Calculated properties

[GGA-PBE] Ta4SeS, sheet: lattice constant a = 3.363 Å, mean distance to the nearest neighbour = 2.677 Å, height between the outermost atoms = 7.112 Å
[PBE+U] GdRe₂B₂ (Fddd): lattice constant a = 7.021 Å, lattice constant b = 9.133 Å, lattice constant c = 9.492 Å
[WC] Sr₂HfZrO₆ (P4/mmm), pressure: 10 GPa: mean electron effective mass = 0.45 m_e
[GGA-PBEsol] Hg₂MgSTe₂ (Imm2), uniaxial ε_[100] = +2%, ε⊥ = 0: energy relative to the unstrained cell = 2.694 meV/atom, uniaxial stress, positive in tension = 1.433 GPa